Simulation summary

When F1 Li1 Sr1 Te1 [P4/nmm] is calculated with HSE06, the theoretical E_gap is 3.38 eV.
When the (100) surface plane of Co1 Ge2 Ru1 Sr1 [I-4m2] (film 4.1 angstroms in thickness) is calculated with HSE06, the theoretical E_gap is 0.00 eV.
We ran HSE06 on Cd2 Pb1 S5 Sn2 [C2/m] and found that its theoretical E_gap is 0.86 eV.
We ran HISS on the (110) surface plane of Au1 La2 Rh2 [Cmmm] (film 11.4 angstroms in thickness) and found that its theoretical E_gap is 0.00 eV.
We ran HISS on the (010) surface plane of Ir3 Ti4 [P-1] (film 11.5 angstroms in thickness) and found that its theoretical E_gap is 0.00 eV.
We ran rev-vdW-DF2 on a sheet of HfSeTe [P-3m1] (5 layers) and found that its theoretical E_gap is 0.00 eV.
When the (0001) surface plane of Ni2 Se3 Sn1 [P-3m1] (film 15.2 angstroms in thickness) is calculated with r2SCAN, the theoretical E_gap is 0.00 eV.
We ran LAK on the (010) surface plane of Al2 As3 B1 [Imm2] (film 22.8 angstroms in thickness) and found that its theoretical E_gap is 1.06 eV.
We ran HISS+SOC on ordered InP0.5Sb0.5 [Ima2] (remark: doubtful: the gap is so narrow that the bands may be crossed or inverted) and found that its theoretical E_gap is 0.14 eV.
When a (0001) thin film of Cu1 Pt2 (thickness ~13 Å, Au replacing the outermost Pt atoms) is calculated with HSE06, the theoretical E_gap is 0.00 eV.
We ran HSE06 on the (11-20) surface of YSc2N [R-3m] (9.7 Å film) and found that its theoretical E_gap is 0.00 eV.
We ran HSE12s on Fr1 Lu1 Se2 [R-3m] and found that its theoretical E_gap is 2.69 eV.
When Al2 As5 Ga1 In2 [C2] is calculated with LDA, the theoretical E_gap is 0.53 eV.
We ran HSE06 on MgZn3SSe3 [Cm] and found that its theoretical E_gap is 2.74 eV.
We ran r2SCAN on the (001) surface of DyAgTe2 [P-421m] (4.7 Å film) (remark: doubtful: the cell isn't fully relaxed) and found that its theoretical E_gap is 0.18 eV.
We ran HSE06 on FePd8 [I4/mmm] and found that its theoretical E_gap is 0.00 eV.
When the (010) surface plane of Ni1 Rh1 Y4 [C2/c] (film 13.1 angstroms in thickness) is calculated with PBEsol, the theoretical E_gap is 0.00 eV.
We ran HSE06 on the (11-20) surface plane of Cd1 Hg3 S2 Te2 [R3m] (film 10.9 angstroms in thickness) and found that its theoretical E_gap is 1.25 eV.
We ran HISS on the (010) surface plane of Mg1 Rb2 Se4 Zn2 [C2/m] (film 4.0 angstroms in thickness) and found that its theoretical E_gap is 3.28 eV.
When Sc1 Si1 Zr1 [P4/nmm] is calculated with WC, the theoretical E_gap is 0.00 eV.
When the (100) surface plane of As1 Ga1 In4 Sb4 [I-4m2] (film 4.5 angstroms in thickness) is calculated with HSE06, the theoretical E_gap is 1.40 eV.
When As2 Au1 Ba2 Cu1 [C2/m] is calculated with GAM, the theoretical E_gap is 0.00 eV.
We ran HSE06 on the (11-20) surface plane of Hg1 Se1 Te4 Zn4 [R3m] (film 6.4 angstroms in thickness) and found that its theoretical E_gap is 2.27 eV.
We ran SOGGA on the (11-20) surface plane of Hf1 In2 Pd4 Zr1 [P-6m2] (film 11.2 angstroms in thickness) and found that its theoretical E_gap is 0.00 eV.
When B3 C1 Hf2 [Imm2] is calculated with PBEsol, the theoretical E_gap is 0.00 eV.
When ZnCuCr4Se8 [F-43m] is calculated with HSE06, the theoretical E_gap is 0.00 eV.
We ran PBEsol on C2 Ge3 Si2 Sn1 [Pmm2] and found that its theoretical E_gap is 0.00 eV.
We ran HSE06 on ordered In0.6Al0.4Sb [I-4m2] and found that its theoretical E_gap is 0.95 eV.
We ran PBEsol on the (100) surface plane of Ge1 La1 Ru1 [P4/nmm] (film 8.6 angstroms in thickness) and found that its theoretical E_gap is 0.00 eV.
When the (010) surface plane of Pb4 S1 Se1 Te2 [Cm] (film 4.4 angstroms in thickness) is calculated with sX-LDA, the theoretical E_gap is 1.52 eV.
When the (100) surface plane of Ag2 B1 Ga1 S4 [I-4] (film 8.2 angstroms in thickness) is calculated with HISS, the theoretical E_gap is 3.15 eV.
When the (11-20) surface of CsLaTe2 [R-3m] (14.1 Å film) is calculated with HSEsol, the theoretical E_gap is 2.15 eV.